* Li4H3Cl in Pm-3m: PBE+D3(BJ) electron effective mass 0.50 m₀
* zinc blende GaSb, 1 GPa: MS2 electron effective mass 0.03 m₀ [measured: GaSb (cubic, F-43m) at ambient pressure: electron mass = 0.041 m_e]
* Li2SiN2 in I4/mmm: DFT-PBE electron effective mass 0.44 m₀
* MgSe2 in Pa-3, with the lattice vectors of MgTe2: DFT-PBEsol electron effective mass 0.62 m₀
* ordered Sc0.5Al0.5N in P-4m2: DFT-PBE electron effective mass 0.63 m₀
* Mg2CaSb2 in P-3m1: WC electron effective mass 0.30 m₀
* InB3N4 in P-43m: DFT (r2SCAN) electron effective mass 0.84 m₀
* Bi2Mg2Ba in P-3m1: GLLB-SC (remark: doubtful) electron effective mass 0.32 m₀
* cubic BaF2 in Fm-3m, +3% uniaxial strain along [110], other dimensions held: DFT (LDA) electron effective mass 0.48 m₀
* ScInN2 in P4/nmm, 2 + 2 superlattice: DFT-PBE electron effective mass 0.31 m₀
* antifluorite Rb2S in Fm-3m, at 6 GPa: r2SCAN+rVV10 electron effective mass 0.35 m₀
* ilmenite TiCdO3: DFT-PBEsol electron effective mass 2.18 m₀